Calculated properties

a-HfO₂ (6.7 OH/nm²), reaction OctPO3H2 → C8H18O3P* + H* (by O-H scission; OctPO3H2 = octylphosphonic acid), 2.39 nm² surface unit cell, gas-phase pressure of 10 Pa by transition-state theory on rev-vdW-DF2//r2SCAN+rVV10 (remark: this method missed its lab check on sticking probabilities; a lower path may exist; one patch of a glass that a learned potential made; with estimated vibrations) => log10 of the rate constant from the adsorbed state in s⁻¹ at 250 °C 12.9
pristine TiN(100), reaction Si2Cl6 → SiCl3* + SiCl3* at a full inhibitor layer of butanethiol (bound by BuSH → C4H9S* + ½ H2; 5.6 per nm²), 1.78 nm² surface unit cell, gas-phase pressure of 10 Pa by transition-state theory on optB88-vdW//r2SCAN+rVV10 (remark: not checked against measurements; from a constrained structure, not a true saddle; the inhibitors move aside, over an unknown barrier; the reference layer relaxed to a lower form; with estimated vibrations) => log10 of the rate constant from the adsorbed state in s⁻¹ at 400 °C -35.4
clean Ru(0001), reaction [C4H9S]* + CoCp2 → C5H5* + [C4H9S]Co(C5H5) (CoCp2 = bis(cyclopentadienyl)cobalt) at a full inhibitor layer of butanethiol (bound by BuSH → C4H9S* + ½ H2; 5.7 per nm²), 1.57 nm² surface unit cell, gas-phase pressure of 10 Pa by transition-state theory on rev-vdW-DF2//r2SCAN+rVV10 (remark: not checked against measurements; from a constrained structure, not a true saddle; with estimated vibrations) => log10 of the rate constant from the adsorbed state in s⁻¹ at 250 °C -47.7
clean W(110), reaction [C4H9S]* + MoCp2H2 → H* + [C4H9S]MoH(C5H5)2 (MoCp2H2 = bis(cyclopentadienyl)dihydridomolybdenum) at a full inhibitor layer of butanethiol (bound by BuSH → C4H9S* + ½ H2; 6.1 per nm²), less one molecule per cell,, 1.48 nm² surface unit cell, gas-phase pressure of 10 Pa by transition-state theory on optB88-vdW//r2SCAN+rVV10 (remark: not checked against measurements; from a constrained structure, not a true saddle; the reference layer relaxed to a lower form; the top may be a constrained point on the way into the layer; with estimated vibrations) => log10 of the rate constant from the adsorbed state in s⁻¹ at 250 °C -19.7
a-SiO₂ (4.1 OH/nm²), reaction Mo(CO)6 → Mo(CO)5* + CO at a full inhibitor layer of octylphosphonic acid (bound by OctPO3H2 + OH* → PC8H18O3* + H2O; 4.1 per nm²), 1.45 nm² surface unit cell, gas-phase pressure of 10 Pa by transition-state theory on ωB97M-V//r2SCAN+rVV10 (remark: not checked against measurements; from a constrained structure, not a true saddle; one patch of a glass that a learned potential made; the slab has a lower form; with estimated vibrations) => log10 of the rate constant from the adsorbed state in s⁻¹ at 250 °C -45.1
amorphous Al2O3 with 7.2 OH per nm², reaction O-H* + HfCl4 → O-HfCl3* + HCl at a full inhibitor layer of butylphosphonic acid (bound by BuPO3H2 + OH* → PC4H10O3* + H2O; 5.4 per nm²), less one molecule per cell,, 1.11 nm² cell, gas at 10 Pa by transition-state theory on rev-vdW-DF2//r2SCAN+rVV10 (remark: not checked against measurements; from a constrained structure, not a true saddle; one patch of a glass that a learned potential made; the products lie above the transition state; the reference layer relaxed to a lower form; the slab has a lower form; the top may be a constrained point on the way into the layer; with estimated vibrations) => log10 of the rate constant from the adsorbed state in s⁻¹ at 250 °C 5.3
clean Cu(100), reaction [C6H6N]* + Ru(EtCp)2 → EtCp* + [C6H6N]Ru(EtCp) (Ru(EtCp)2 = bis(ethylcyclopentadienyl)ruthenium) at a full inhibitor layer of aniline (bound by aniline → C6H6N* + ½ H2; 3.9 per nm²), 1.01 nm² surface unit cell, gas-phase pressure of 10 Pa by transition-state theory on optB88-vdW//r2SCAN+rVV10 (remark: not checked against measurements; a higher saddle may lie on the way; a surface atom is drawn up, over an unknown barrier; an inhibitor lifts off the surface, over an unknown barrier; crowded by its periodic images; from a constrained structure, not a true saddle; the true top may be higher; with estimated vibrations) => log10 of the rate constant from the adsorbed state in s⁻¹ at 250 °C -23.2
amorphous Si₃N₄ bearing 4.3 fluorine atoms and 4.3 NH groups per square nanometer, reaction Hf(OtBu)4 → Hf(OtBu)3* + OtBu* (opening one of the surface's Si-N bonds; Hf(OtBu)4 = tetrakis(tert-butoxo)hafnium), 1.16 nm² surface unit cell, gas-phase pressure of 10 Pa by transition-state theory on ωB97M-V//r2SCAN+rVV10 (remark: r2SCAN+rVV10 missed its lab check on sticking probabilities; a higher saddle may lie on the way; crowded by its periodic images; its edge-sharing tetrahedra may be unusually reactive; one patch of a glass that a learned potential made; the slab has a lower form; with estimated vibrations) => log10 of the rate constant from the adsorbed state in s⁻¹ at 250 °C 6.0